Computed values

tetragonal CaGe$_{3}$ (space group I4/mmm, tetragonal)
functional: r2SCAN
calcium phonon band centre: 155 cm^-1
germanium phonon band centre: 121 cm^-1

CTGS (Ca$_{3}$Ga$_{3}$TaSi$_{2}$O$_{14}$)
functional: r2SCAN
calcium phonon band centre: 188 cm^-1
gallium phonon band centre: 249 cm^-1
tantalum phonon band centre: 174 cm^-1
silicon phonon band centre: 587 cm^-1
oxygen phonon band centre: 478 cm^-1

trigonal K$_{2}$TcF$_{6}$ (space group P$\bar{3}$m1, trigonal)
functional: r2SCAN
potassium phonon band centre: 114 cm^-1
technetium phonon band centre: 266 cm^-1
fluorine phonon band centre: 287 cm^-1

monoclinic Zn$_{2}$Si$_{2}$AsP$_{3}$ (space group C2, monoclinic)
functional: r2SCAN
zinc phonon band centre: 155 cm^-1
silicon phonon band centre: 354 cm^-1
arsenic phonon band centre: 190 cm^-1
phosphorus phonon band centre: 316 cm^-1

1T-SnSe$_{2}$ (space group P$\bar{3}$m1, trigonal)
functional: r2SCAN+rVV10
tin phonon band centre: 129 cm^-1
selenium phonon band centre: 143 cm^-1

monoclinic BaSrBi$_{2}$O$_{6}$ (space group P2$_{1}$, monoclinic)
functional: r2SCAN
barium phonon band centre: 94 cm^-1
strontium phonon band centre: 125 cm^-1
bismuth phonon band centre: 132 cm^-1
oxygen phonon band centre: 316 cm^-1

LaRhTeO6 (space group P-31c)
functional: r2SCAN
lanthanum phonon band centre: 120 cm^-1
rhodium phonon band centre: 259 cm^-1
tellurium phonon band centre: 252 cm^-1
oxygen phonon band centre: 452 cm^-1

antiperovskite Nd$_{3}$InN
functional: r2SCAN
neodymium phonon band centre: 102 cm^-1
indium phonon band centre: 92 cm^-1
nitrogen phonon band centre: 360 cm^-1

orthorhombic TiCuSi (space group Pnma, orthorhombic)
functional: r2SCAN
titanium phonon band centre: 227 cm^-1
copper phonon band centre: 179 cm^-1
silicon phonon band centre: 333 cm^-1

tetragonal Sr$_{2}$MnHfO$_{6}$ (space group I4/m, tetragonal)
functional: r2SCAN+U
strontium phonon band centre: 130 cm^-1
manganese phonon band centre: 351 cm^-1
hafnium phonon band centre: 172 cm^-1
oxygen phonon band centre: 412 cm^-1

triclinic BaCrSn$_{2}$F$_{8}$ (space group P$\bar{1}$, triclinic)
functional: r2SCAN+U+rVV10
barium phonon band centre: 103 cm^-1
chromium phonon band centre: 232 cm^-1
tin phonon band centre: 121 cm^-1
fluorine phonon band centre: 251 cm^-1

IrF3 (space group R-3c)
functional: r2SCAN
iridium phonon band centre: 184 cm^-1
fluorine phonon band centre: 369 cm^-1